Simulation summary

rev-vdW-DF2 run on solid Ru(C5Me5)(CO)2Cl, molecular crystal, SG P21/c, 4 f.u./primitive cell finished: average ruthenium–chlorine bond length = 2.434 Å, average ruthenium–carbon bond length = 2.147 Å, shortest intermolecular Cl···H distance = 2.66 Å, shortest intermolecular C···H distance = 2.76 Å, closest approach of hydrogen atoms in different molecules = 2.27 Å, shortest intermolecular Ru···O distance = 4.22 Å